{"formula": "Pd23Fe30", "sg": "R-3, #148", "xc": "DFT-r2SCAN", "crystal density [g/cm3]": 9.55, "energy relative to the most stable decomposition products [meV per atom]": 92, "E_coh per atom [eV per atom]": 4.44, "density of states at the Fermi energy [per eV per atom]": 0.63}
{"formula": "Rh15Ni8CuO32", "sg": "Cm, #8", "xc": "r2SCAN+U", "crystal density [g/cm3]": 7.01, "energy relative to the most stable decomposition products [meV per atom]": 58}
{"formula": "Cu15La16NaSb32", "sg": "I-42m, #121", "xc": "DFT-r2SCAN", "crystal density [g/cm3]": 7.26, "energy relative to the most stable decomposition products [meV per atom]": 14, "E_coh per atom [eV per atom]": 4.02, "density of states at the Fermi energy [per eV per atom]": 0.37}
{"formula": "Ba2Sb2O7", "sg": "Imma, #74", "xc": "r2SCAN+rVV10", "crystal density [g/cm3]": 6.48, "energy relative to the most stable decomposition products [meV per atom]": 2, "E_coh per atom [eV per atom]": 5.04}
{"formula": "ordered Hg0.2Zn0.8S", "sg": "R3m, #160", "xc": "r2SCAN+rVV10", "crystal density [g/cm3]": 5.05, "energy relative to the most stable decomposition products [meV per atom]": 30, "E_coh per atom [eV per atom]": 3.08}
{"formula": "InRbTe", "sg": "P6_3mc, #186", "xc": "r2SCAN+rVV10", "crystal density [g/cm3]": 4.51, "energy relative to the most stable decomposition products [meV per atom]": 130, "E_coh per atom [eV per atom]": 2.70}
{"formula": "Cd6PbO8", "sg": "Fm-3m, #225", "xc": "DFT-r2SCAN", "crystal density [g/cm3]": 8.02, "energy relative to the most stable decomposition products [meV per atom]": 27, "E_coh per atom [eV per atom]": 3.32}
{"formula": "IrMo5V6", "sg": "Immm, #71", "xc": "DFT-r2SCAN", "crystal density [g/cm3]": 9.56, "energy relative to the most stable decomposition products [meV per atom]": 7, "E_coh per atom [eV per atom]": 5.55, "density of states at the Fermi energy [per eV per atom]": 0.51}
{"formula": "NbScGe", "sg": "P4/nmm, #129", "xc": "DFT-r2SCAN", "crystal density [g/cm3]": 6.13, "energy relative to the most stable decomposition products [meV per atom]": -28, "E_coh per atom [eV per atom]": 5.50, "density of states at the Fermi energy [per eV per atom]": 0.45}
{"formula": "fluorite-type mercuric fluoride", "experiment": "cohesive energy 2.25 eV per atom (heats of formation)", "xc": "DFT-r2SCAN", "crystal density [g/cm3]": 9.27, "energy relative to the most stable decomposition products [meV per atom]": -218, "E_coh per atom [eV per atom]": 2.33}
{"formula": "BiGa15Ir24La8", "sg": "Cmm2, #35", "xc": "DFT-r2SCAN", "crystal density [g/cm3]": 13.49, "energy relative to the most stable decomposition products [meV per atom]": 27, "E_coh per atom [eV per atom]": 5.86, "density of states at the Fermi energy [per eV per atom]": 0.57}
{"formula": "monocalcium aluminate (CaAl2O4)", "sg": "P2_1, #4", "experiment": "CaAl2O4 (orthorhombic): density 2.98 g/cm³ (single crystal)", "xc": "r2SCAN+rVV10", "crystal density [g/cm3]": 2.98, "energy relative to the most stable decomposition products [meV per atom]": 36, "E_coh per atom [eV per atom]": 6.36}
{"formula": "Zn3K2Se4", "sg": "Ibam, #72", "xc": "r2SCAN+rVV10", "crystal density [g/cm3]": 4.34, "energy relative to the most stable decomposition products [meV per atom]": -5, "E_coh per atom [eV per atom]": 3.02}
{"formula": "Ga5CuTe8", "sg": "P-42m, #111", "xc": "DFT-r2SCAN", "crystal density [g/cm3]": 5.59, "energy relative to the most stable decomposition products [meV per atom]": 7, "E_coh per atom [eV per atom]": 2.97}
{"formula": "PdIr7Co24Sc16", "sg": "C2/m, #12", "xc": "DFT-r2SCAN", "crystal density [g/cm3]": 8.61, "energy relative to the most stable decomposition products [meV per atom]": 31, "E_coh per atom [eV per atom]": 5.31, "density of states at the Fermi energy [per eV per atom]": 0.47}
{"formula": "ZnEu2Na", "sg": "P4/mmm, #123", "xc": "r2SCAN+rVV10", "crystal density [g/cm3]": 5.01, "energy relative to the most stable decomposition products [meV per atom]": 41, "E_coh per atom [eV per atom]": 2.01, "density of states at the Fermi energy [per eV per atom]": 0.73}
{"formula": "SnPt7Na16H16F64", "sg": "C2/m, #12", "xc": "DFT-r2SCAN", "crystal density [g/cm3]": 4.31, "energy relative to the most stable decomposition products [meV per atom]": 0, "E_coh per atom [eV per atom]": 3.65}
{"formula": "Bi3LaLi", "sg": "Pbcm, #57", "xc": "r2SCAN+rVV10", "crystal density [g/cm3]": 8.80, "energy relative to the most stable decomposition products [meV per atom]": 31, "E_coh per atom [eV per atom]": 3.39, "density of states at the Fermi energy [per eV per atom]": 0.29}
{"formula": "CsCl-type AlOs", "experiment": "density 13.288 g/cm³ (X-ray)", "xc": "DFT-r2SCAN", "crystal density [g/cm3]": 13.40, "energy relative to the most stable decomposition products [meV per atom]": 30, "E_coh per atom [eV per atom]": 6.30, "density of states at the Fermi energy [per eV per atom]": 0.62}
{"formula": "Ca18Ga17BSe18S27", "sg": "P3m1", "xc": "vdW-DF-cx", "crystal density [g/cm3]": 3.63, "energy relative to the most stable decomposition products [meV per atom]": 48}
{"formula": "MnTa44B90", "sg": "C2/m, #12", "xc": "DFT-r2SCAN", "crystal density [g/cm3]": 12.15, "energy relative to the most stable decomposition products [meV per atom]": 64, "E_coh per atom [eV per atom]": 7.42, "density of states at the Fermi energy [per eV per atom]": 0.30}
{"formula": "strontium metaborate (SrB2O4)", "sg": "Pbcn, #60", "xc": "DFT-r2SCAN", "crystal density [g/cm3]": 3.35, "energy relative to the most stable decomposition products [meV per atom]": -12, "E_coh per atom [eV per atom]": 6.54}
{"formula": "ZnCu3Sr3", "sg": "Cmcm, #63", "xc": "DFT-r2SCAN", "crystal density [g/cm3]": 4.94, "energy relative to the most stable decomposition products [meV per atom]": 50, "E_coh per atom [eV per atom]": 2.72, "density of states at the Fermi energy [per eV per atom]": 0.43}
{"formula": "B20 cobalt monosilicide", "sg": "P2_13, #198", "experiment": "density 6.506 g/cm³ (FeSi type)", "xc": "DFT (LDA)", "crystal density [g/cm3]": 7.02, "energy relative to the most stable decomposition products [meV per atom]": -146, "density of states at the Fermi energy [per eV per atom]": 0.15}
{"formula": "Mg2ZnO3", "sg": "Immm", "xc": "r2SCAN+rVV10", "crystal density [g/cm3]": 4.79, "energy relative to the most stable decomposition products [meV per atom]": 23, "E_coh per atom [eV per atom]": 4.86}
{"formula": "La12Y11AlO48", "sg": "Cm, #8", "xc": "DFT-r2SCAN", "crystal density [g/cm3]": 5.66, "energy relative to the most stable decomposition products [meV per atom]": 69, "E_coh per atom [eV per atom]": 6.33}
{"formula": "RbNb3O6(TeO3)2", "sg": "Pbcm", "xc": "DFT-r2SCAN", "crystal density [g/cm3]": 5.08, "energy relative to the most stable decomposition products [meV per atom]": -30, "E_coh per atom [eV per atom]": 5.54}
{"formula": "GaY5Se5", "sg": "C2/m, #12", "xc": "r2SCANh", "crystal density [g/cm3]": 5.15, "energy relative to the most stable decomposition products [meV per atom]": 21}
{"formula": "SnCs2Te4", "sg": "Pnma, #62", "experiment": "SnCs2Te4 (orthorhombic): density 5.04 g/cm³ (single crystal, calculated from lattice parameters, X-ray)", "xc": "r2SCAN+rVV10", "crystal density [g/cm3]": 5.09, "energy relative to the most stable decomposition products [meV per atom]": -9, "E_coh per atom [eV per atom]": 2.90}
{"formula": "Pa15LaN16", "sg": "Im-3m, #229", "xc": "DFT-r2SCAN", "crystal density [g/cm3]": 13.03, "energy relative to the most stable decomposition products [meV per atom]": 18, "E_coh per atom [eV per atom]": 7.22, "density of states at the Fermi energy [per eV per atom]": 0.57}
{"formula": "Ga2ZnCaGe", "sg": "I-4m2, #119", "xc": "r2SCAN+rVV10", "crystal density [g/cm3]": 5.43, "E_coh per atom [eV per atom]": 3.15, "density of states at the Fermi energy [per eV per atom]": 0.219}
{"formula": "ThAsS", "sg": "P4/nmm, #129", "xc": "r2SCAN+rVV10", "crystal density [g/cm3]": 8.41, "energy relative to the most stable decomposition products [meV per atom]": 19, "E_coh per atom [eV per atom]": 5.95, "density of states at the Fermi energy [per eV per atom]": 0.33}